With r2SCAN ΔSCF on r2SCAN+rVV10 geometries, we obtain for an S atom (in C2H5S; bonded to C, and to 3 Ni of the surface) of reacted EtSH (split into C2H5S (on Ni) and H (on Ni)) on bare Ni(111) (coverage 1.20 per nm²) (remark: not checked against measurements; other products may be lower) a core-level S 2p3/2 binding-energy shift (relative to S bonded to H and C in gaseous EtSH, after adding the adsorbate-free surface's work function) of -1.93 eV, an initial-state part of the S 2p3/2 shift (relative to S bonded to H and C in gaseous EtSH, after adding the adsorbate-free surface's work function) of 1.89 eV and a final-state (screening) part of the S 2p3/2 shift (relative to S bonded to H and C in gaseous EtSH, after adding the adsorbate-free surface's work function) of -3.82 eV.
With r2SCAN ΔSCF on r2SCAN+rVV10 geometries, we obtain for an S atom (in F3S, which has no bond to the surface; bonded to 3 F) of reacted SF6 (split into F3S (with no bond to the surface), F (on In), F (on As) and F (on Ga)) on clean In0.5Ga0.5As(110) (surface coverage 0.69 nm⁻²) (remark: not checked against measurements; the alloy is an ordered stand-in; other products may be lower; less sure, as electrons probably drifted into a level that the hole pulls down; a charge-transfer final state, so the main line may lie higher) a S 2p3/2 BE shift from S with 6 bonded F neighbors in SF6 vapor of -5.63 eV and a core-hole screening part of the S 2p3/2 CLS relative to S coordinated to 6 F in an isolated SF6 molecule of -2.96 eV.
Calculations on an S atom (in a molecule with no bond to the surface; bonded to H and C; accepting an H bond from O, donating an H bond to O) of intact adsorbed PhSH on hydroxylated α-Al2O3(0001) slab carrying 15.3 bridging OH groups per square nanometer of surface (surface coverage 0.73 nm⁻²) with HSE06 ΔSCF on r2SCAN+rVV10 geometries (remark: not checked against measurements) yield a core-level S 2p3/2 binding-energy shift (relative to S bonded to H and C in gaseous PhSH) of -1.48 eV.
With HSE06 ΔSCF on r2SCAN+rVV10 geometries, we obtain for an S atom (in Cl2S, which has no bond to the surface; bonded to 2 Cl) of reacted SOCl2 (split into Cl2S (with no bond to the surface) and O (on Si)) on (2×1)-reconstructed Si(100) surface with one Si–OH and one Si–H per dimer, all Si–OH on the same side of the row (surface coverage 0.85 nm⁻²) (remark: not checked against measurements; the surface is metastable, as it has a lower form; other products may be lower; less sure, as electrons probably drifted into a level that the hole pulls down; a charge-transfer final state, so the main line may lie higher) a ΔBE(S 2p3/2) vs. S bonded to O and 2 Cl in SOCl2(g) of -5.37 eV.
With HSE06 ΔSCF on r2SCAN+rVV10 geometries, we obtain for an S atom (in F4S, which has no bond to the surface; bonded to 4 F) of reacted SF6 (split into F4S (with no bond to the surface) and 2 × F (on Si)) on Si0.5Ge0.5(100) with all dimers as OH–Si–Ge–H, alternating in orientation along the row (surface coverage 0.82 nm⁻²) (remark: not checked against measurements; one random arrangement of the alloy; other products may be lower; less sure, as electrons probably drifted into a level that the hole pulls down; a charge-transfer final state, so the main line may lie higher) a S 2p3/2 BE shift from S with 6 bonded F neighbors in SF6 vapor of -6.20 eV.
Calculations on an S atom (in SH; bonded to H, and to Zn of the surface) of the adsorbed product of the step OH* + H2S → SH* + H2O on (0001)-oriented wurtzite-phase ZnO, surface-hydroxylated to 5.6 bridging OH groups/nm² (surface coverage 0.92 nm⁻²) with HSE06 ΔSCF on r2SCAN+rVV10 geometries (remark: not checked against measurements; the slab has an unscreened polarization field; the product may have lower forms) yield a S 2p3/2 BE shift from S with 2 bonded H neighbors in H2S vapor of -5.33 eV.